DFT results

Task: estimate the VASP (PBEsol with hybrid band edges) result for AlAs (dopant: Cd, doping density: 10^19/cm³, growth: 900 °C at anion share 0.3) (remark: in holes, at the solubility limit).
Answer: log10 doping limit (cm⁻³) 17.28

Task: estimate the DFT code (r2SCAN) result for ZnTe (dopant: Na, doping density: 10^19.4/cm³, growth: 300 °C at anion share 1) (remark: in holes, at the solubility limit).
Answer: log10 doping limit (cm⁻³) 16.88

Task: estimate the DFT code (r2SCAN) result for WS2, doped with 10^17 cm⁻³ P, grown at 900 °C with anion share 0 (remark: in holes, at the solubility limit).
Answer: log10 doping limit (cm⁻³) 17.99

Task: estimate the DFT code (r2SCAN) result for Si_(1−x)Ge_x (x = 37%) doped with 10^19.4 cm⁻³ Ga and grown at 750 °C (remark: in holes, at the solubility limit).
Answer: log10 doping limit (cm⁻³) 20.39

Task: estimate the VASP (PBEsol with hybrid band edges) result for SnS (dopant: Na, doping density: 10^19/cm³, growth: 450 °C at anion share 1) (remark: in holes, at the solubility limit).
Answer: log10 doping limit (cm⁻³) 20.12

Task: estimate the DFT code (r2SCAN) result for GaAs, doped with 10^17.6 cm⁻³ Be, grown at 600 °C with anion share 0.5 (remark: in holes, at the solubility limit).
Answer: log10 doping limit (cm⁻³) 20.37

Q: What does VASP (PBEsol with hybrid band edges) give for GaAs, doped with 10^19.7 cm⁻³ Zn, grown at 550 °C with anion share 0.42 (remark: in holes, at the solubility limit)?
A: The log10 doping limit (cm⁻³) is 19.15.

Task: estimate the VASP (PBEsol) result for ZnTe with 32% MgTe, doped with 10^17.3 cm⁻³ Ag, grown at 600 °C with anion share 1 (remark: in holes, at the solubility limit).
Answer: log10 doping limit (cm⁻³) 19.23

Task: estimate the VASP (PBEsol with hybrid band edges) result for SnSe (dopant: Tl, doping density: 10^19/cm³, growth: 500 °C at anion share 1) (remark: in holes, at the solubility limit).
Answer: log10 doping limit (cm⁻³) 20.43

Task: estimate the HSE (33% exchange) defect energies with mass action result for CdTe grown at 1000 °C with anion share 0.3, incorporating 20% CdSe and 10^18.5 phosphorus atoms per cm³ (remark: in holes, at the solubility limit).
Answer: log10 doping limit (cm⁻³) 17.43

Q: What does HSE (33% exact exchange) defect energies in mass action give for SnS grown at 300 °C with anion share 0.85, incorporating 10% SnSe and 10^18.5 sodium atoms per cm³ (remark: in holes, at the solubility limit)?
A: The log10 doping limit (cm⁻³) is 19.04.

Q: What does VASP (PBEsol with hybrid band edges) give for Ge, doped with 10^19.63 cm⁻³ Ga, grown at 900 °C (remark: in holes, at the solubility limit)?
A: The log10 doping limit (cm⁻³) is 20.67.